{"formula": "Cs2 I6 Zr1", "sg": "Fm-3m, #225", "case": "substitutional barium impurity at the cesium site, with 25% barium", "xc": "GGA-PBEsol", "ΔV_atom/V_atom [%]": -0.933}
{"formula": "Mg1 N2 Si1", "sg": "R-3m, #166", "case": "substitutional gold impurity at the magnesium site, 1 out of 7", "xc": "GGA-PBE", "substitution energy [eV]": 6.65}
{"formula": "(110) zinc-blende SiGe surface", "sg": "F-43m, #216", "case": "film thickness: 21.8 Å, termination: H", "xc": "GGA-PBE", "IP [eV]": 4.45}
{"formula": "Al1 In2 N4 Sc1", "sg": "C2/m, #12", "case": "neutral scandium vacancy, supercell size: 32 atoms", "xc": "GGA-PBEsol", "mean outward displacement of first-shell atoms from the defect site [Å]": 0.145, "maximum host-atom displacement Δr_max [Å]": 0.165}
{"formula": "Y2Sc3AlN6", "sg": "C2/m", "xc": "GGA-PBE", "cell parameter a [Å]": 5.673, "b-axis lattice constant [Å]": 9.706, "length of lattice vector c [Å]": 5.647}
{"formula": "TaVO5", "sg": "P21/m", "case": "(010) surface, 9.3 Å film", "xc": "GGA-PBEsol", "calculated band gap [eV]": 1.11}
{"formula": "Ge1 O8 Ti2 Zr1", "sg": "Pm, #6", "xc": "GGA-PBEsol", "calculated band gap [eV]": 2.95}
{"formula": "Sn2SeS3", "case": "neutral S vacancy in a sheet, 36-atom cell", "xc": "GGA-PBE", "remark": "doubtful", "EA [eV]": 5.21}
{"formula": "Cd1 Se3 Te1 Zn3", "sg": "R3m, #160", "xc": "GGA-PBEsol", "CBM effective mass [m_0]": 0.08}
{"formula": "Ge2 Se3 Sn2 Te1", "sg": "Pm, #6", "case": "freestanding sheet, 1-layer", "xc": "GGA-PBEsol", "remark": "doubtful", "IP [eV]": 4.28}
{"formula": "F6 Li1 Pt1", "sg": "R-3, #148", "case": "neutral fluorine self-interstitial, supercell size: 32 atoms", "xc": "GGA-PBE", "DOS within ~0.4 eV of E_F [states/eV per atom]": 0.613}
{"formula": "CdI2-type MgI2", "sg": "P-3m1", "case": "sheet, 1 layer", "xc": "r2SCAN+D3(BJ)", "IP [eV]": 6.73}
{"formula": "Ge3 Si2 Sn1", "sg": "I-4m2, #119", "xc": "optB86b-vdW", "calculated band gap [eV]": 0.20}
{"formula": "GeSiO4", "sg": "Cc", "case": "neutral Si-on-Ge antisite (site 1 of 2), 24-atom cell", "xc": "GGA-PBE", "mean outward displacement of first-shell atoms from the defect site [Å]": -0.135, "maximum host-atom displacement Δr_max [Å]": 0.222}
{"formula": "(110) Fe1 Nb1 Sb1 surface", "sg": "F-43m, #216", "case": "10.5 Å thick film", "xc": "SevenNet-0 (machine-learned potential)", "γ_surf [J m-2]": 1.29}
{"formula": "MnGe", "sg": "P213", "case": "(001) surface, 9.5 Å film", "xc": "GGA-PBE", "mean nearest-neighbour distance [Å]": 2.455, "separation of the film's two opposite outermost atomic planes [Å]": 8.171, "separation of the closest pair of atoms [Å]": 2.420}